Calculations on a 3-atom Pt cluster on θ-TaN(0001) with a full layer of NH in the sites of the next N (most favorable adsorption geometry found, cluster unreacted with the surface) with r2SCAN+rVV10 (remark: this method missed its lab check; rests on an intact structure that is metastable against reacting with the surface; the program warned about an electronic state; the slab's magnetism may be an artefact; an idealized termination) yield an energy gain per atom on clustering of isolated adatoms (positive if clustering is favorable) of 1.40 eV, a binding energy of one atom to the rest of the adsorbed cluster, relative to an isolated adatom (positive if bound) of 2.39 eV, an energy per atom relative to the bulk metal of 2.71 eV and a cluster binding energy per atom with respect to atoms in vacuum (> 0 if bound) of 3.40 eV.

With r2SCAN+rVV10, we obtain for the tetragonal polymorph of Hf₀.₂₅Zr₀.₇₅O₂ (P42/nmc) with titanium replacing 6.25% of the host cations (fully relaxed, single Zr₂₃Hf₇Ti₂O₆₄ SQS) (remark: the cell is held, and may deform if free) a mean Z* of Ti of 5.10 e, a mean Z* of Zr of 5.43 e, a mean Z* of Hf of 5.38 e and a mean Z* of O of -2.70 e.

Calculations on an intermediate of the gas-phase ligand exchange HfI4 + TiCl4 → HfClI3 + TiCl3I (singlet, with both the old and the new bonds) with PBE0-D3(BJ)//ωB97X-D3(BJ) (remark: not checked against measurements) yield a ΔH_298 with respect to the isolated reactants of -8.2 kJ mol⁻¹.

Calculations on an S atom (bonded to H and C, and to Zr of the surface) of intact adsorbed PhSH on hydroxylated m-ZrO₂(1̄11) at a bridging OH coverage of 4.5 nm⁻² (adsorption density 0.75 nm⁻²) with PBEsol ΔSCF on r2SCAN+rVV10 geometries (remark: not checked against measurements; at best metastable, as a reacted form is lower) yield a core-level S 2p3/2 binding-energy shift (relative to S bonded to H and C in gaseous PhSH) of -0.64 eV.

Calculations on the aqueous cleavage of the Si-O bond of Si(OH)3-OSi(OH)3 (a cluster model of SiO2) by H3PO4 (2 further explicit waters, etchant at 1 mol/L, associative path) with ωB97M-V/SMD//B3LYP-D4 (remark: this method missed its lab check) yield an electronic energy of the reactant complex relative to the isolated reactants of -71.3 kJ mol⁻¹, an electronic energy of the first transition state (Si-O bond formation) relative to the separated reactants of -29.6 kJ mol⁻¹, a ΔE_elec of the first intermediate (adduct) vs. separated reactants of -31.9 kJ mol⁻¹, an electronic energy of the second transition state (hydrogen transfer) with respect to the isolated reactants of -1.3 kJ mol⁻¹, an E_el(INT2, adduct) − E_el(separated reactants) of -10.7 kJ mol⁻¹ and a TS3 electronic energy (Si-O bond breaks, vs. free reactants) of 5.5 kJ mol⁻¹.

Calculations on interstitial H in amorphous In-La oxide (In:La = 5:1) (charge -1, as a hydroxyl whose O is bonded to In at 2.09 Å, In at 2.19 Å, In at 2.29 Å, with the next O 1.78 Å from H) with r2SCAN (remark: a learned potential made the glass; this method's wavenumbers just missed their lab check) yield a harmonic wavenumber of the O–H stretching mode of 3328 cm^-1, an oxygen–hydrogen bond length of 0.985 angstrom and a net Bader charge of H of 0.59 e.

Calculations on Mo incorporated on the Al sublattice in wurtzite AlN (charge -1, spin 2, about C1 symmetry, nucleus: Mo with 4 N at 2.11 to 2.18 Å, part of the defect and with the most spin) with HSE06 (remark: not checked against measurements) yield a C_Q(⁹⁵Mo) of -11.7 MHz and a quadrupole asymmetry parameter of 0.03.

With PBEsol on rescaled r2SCAN geometries, we obtain for the Ti_Ru–P_Ru defect pair in Ru (P6₃/mmc, #194) (4.06 Å pair in a 96-site cell, parent sites 4.27 Å apart, 3 host atoms common to both first shells) (remark: the same calculation in r2SCAN missed its lab check on indium's pairs in Cu and Ag; the interaction reaches far, so further shells and periodic images may matter) an E_bind (> 0 attractive, < 0 repulsive) of -0.236 eV.

With HSE06 ΔSCF on r2SCAN+rVV10 geometries, we obtain for an O atom (bonded to 2 Si of the surface) of reacted N2O (split into N2 (with no bond to the surface) and O (on Si)) on H–Si(110) (one Si–H bond per top-layer atom) (adsorption density 0.80 nm⁻²) (remark: not checked against measurements; other products may be lower) an O 1s binding energy minus that of O bonded to N in gaseous N₂O of -5.81 eV.

Calculations on OH adsorbed on bare InAs(110) (coverage 0.64 per nm², intact) with r2SCAN+rVV10 yield a shortest interfacial O-In bond, adsorbate O to substrate In of 2.20 angstrom and a largest O-H bond length change, adsorbed minus free molecule of -0.001 angstrom.

Calculations on the reaction Si-H + NH3 → Si-NH2 + H2 of one molecule with one Si-H bond in hydrogenated amorphous silicon (a-Si:H) containing 10% hydrogen (H₁₂Si₁₀₈ supercell) (lowest located in a site search for this bond type) with r2SCAN+rVV10 (remark: barely checked against measurements; a learned potential made the glass; some cells of the glass have a lower form; probably about 0.2 eV too low, to judge by coupled cluster on molecules) yield an energy of the activated complex relative to the free gas and the bare glass of 0.68 eV.

Calculations on a Si dangling bond (backed by two Si and one O) with added O near the interface of SiO2 on Si0.75Ge0.25(001) strained to Si (0.8 Å into the Si0.75Ge0.25 from interface 2) with TASK (remark: one site in one model; one charge is only metastable; a lower structure may be missing; the passivant also bonds to other atoms; the same calculation in HSE06 missed its lab check) yield a +1/0 trap level above the Si₀.₇₅Ge₀.₂₅ valence band edge of -0.22 eV.